MACE-MPA-0 (machine-learned potential) predicts that orthorhombic CoRu2Ni2Si10 (Imm2) has a heat of formation of -0.4 eV atom⁻¹.